Calculated properties

At the ωB97M-V//ωB97X-D3(BJ) level, gas-phase bond cleavage in SiOF2⁻ yielding SiOF + F⁻ (remark: not checked against measurements) shows a dissociation energy D_0 of 4.31 eV. At the rev-vdW-DF2//r2SCAN+rVV10 level, the reaction SiMe2Cl2 → SiMe2Cl* + Cl* (SiMe2Cl2 = dichlorodimethylsilane) on clean (100) surface of TiN (1.16 nm² periodic slab model) (remark: not checked against measurements) shows an adsorbed-product state energy with respect to the isolated reactants of -1.41 eV. At the PBEsol on rescaled r2SCAN geometries level, a free-standing 0.44 nm diameter [111] nanowire of IrAl (space group No. 221) (6 atoms per unit cell, composition Al3Ir3, T = 300 K, transport along the wire axis) (remark: not checked against measurements) shows a ballistic conductance Gb of 2.61 G₀, a ballistic conductance per unit cross-sectional area of 1.30 ×10¹⁵ S/m², a Sharvin conductance per unit area relative to the bulk value of 4.01, a fraction of bulk conductivity at the same constant scattering time of 2.04 and a ratio of majority-spin to total ballistic conductance of 42 %. At the DFT (r2SCAN) level, Hf on Ti's site at the I2 stacking fault on (0001) in Ti (space group No. 194) (remark: this method missed its lab check) shows a Δγ per 1% of sites (dilute random solution estimate) of -0.9 mJ/m².